Computed values

matlockite-type BaFBr, neutral Brᵢ defect, 24-site supercell by DFT (PBEsol) => largest shift of a host atom 0.561 Å
BN [P6̄m2, hexagonal], neutral Nᵢ defect, 36-site supercell by rev-vdW-DF2 => largest shift of a host atom 0.757 Å
ZrTiInC [P-6m2], neutral N interstitial, 32-atom cell by DFT (PBEsol) => largest shift of a host atom 0.415 Å
Ti2CO [R-3m], neutral N interstitial, 28-atom cell by DFT (PBEsol) => largest shift of a host atom 1.850 Å
Si₃CGe₂ [Cm, monoclinic], neutral Ge_Si defect (next to 1 C), 30-site supercell by DFT (PBEsol) => largest shift of a host atom 0.061 Å
2H-WTe₂ [P6₃/mmc, hexagonal], neutral Liᵢ defect, 24-site supercell by rev-vdW-DF2 => largest shift of a host atom 0.157 Å
body-centered cubic Li, neutral Liᵢ defect, 32-site supercell by DFT (PBE) => largest shift of a host atom 1.205 Å
hafnium zirconium oxide (Hf₃ZrO₈) [I4̄2m, tetragonal], neutral V_O defect (next to 2 Hf), 24-site supercell by DFT (PBEsol) => largest shift of a host atom 0.109 Å
gallium aluminum phosphide (Ga₂AlP₃) [P3m1, trigonal], neutral Gaᵢ defect, 36-site supercell by DFT (PBEsol) => largest shift of a host atom 0.139 Å
gold tin antimonide (AuSn₂Sb₂) [P1̄, triclinic], neutral Auᵢ defect, 30-site supercell by DFT (PBEsol) => largest shift of a host atom 0.542 Å
GeSi₅N₈ [Pm, monoclinic], neutral Geᵢ defect, 28-site supercell by DFT (PBE) => largest shift of a host atom 0.143 Å
gallium aluminum antimonide (GaAlSb₂) [Cm, monoclinic], neutral Sbᵢ defect, 36-site supercell by DFT (LDA) => largest shift of a host atom 2.116 Å
lutetium gallium oxide (LuGaO₃) [C2/m, monoclinic], neutral V_O defect (site 2 of 3), 30-site supercell by DFT (PBEsol) => largest shift of a host atom 0.351 Å
lithium tungsten oxide (Li₂WO₄) [Fd3̄m, cubic], neutral V_O defect, 28-site supercell by DFT (PBEsol) => largest shift of a host atom 0.566 Å
B20 PtAl [P2₁3, cubic], neutral Hᵢ defect, 32-site supercell by DFT (PBE) => largest shift of a host atom 0.073 Å
B20 NiSi, neutral Cᵢ defect, 32-site supercell by DFT (PBEsol) => largest shift of a host atom 0.539 Å
Hf₂GeSiO₈ [I4̄, tetragonal], neutral V_O defect (next to 1 Ge), 24-site supercell by DFT (PBE) => largest shift of a host atom 0.345 Å
Ni₄GeSi₃ [Pm, monoclinic], neutral Cᵢ defect, 32-site supercell by DFT (PBE) => largest shift of a host atom 0.228 Å
barium tantalum oxide (BaTa₃O₆) [Cm, monoclinic], neutral Taᵢ defect, 30-site supercell by DFT (PBEsol) => largest shift of a host atom 1.071 Å
magnesium zinc oxide (MgZn₃O₄) [Pm, monoclinic], neutral Oᵢ defect, 32-site supercell by DFT (PBEsol) => largest shift of a host atom 0.772 Å
MgZnGeO₄ [Imma, orthorhombic], neutral Hᵢ defect, 28-site supercell by DFT (PBEsol) => largest shift of a host atom 0.375 Å
In2GaAlN4 [Pm], neutral Ga interstitial, 32-atom cell by DFT (PBE) => largest shift of a host atom 0.996 Å
Hf3TiO8 [I-42m], neutral O vacancy (4-fold site), 24-atom cell by DFT (PBEsol) => largest shift of a host atom 0.214 Å
CsNC [Amm2, orthorhombic], neutral Cᵢ defect, 36-site supercell by DFT (PBEsol) => largest shift of a host atom 1.026 Å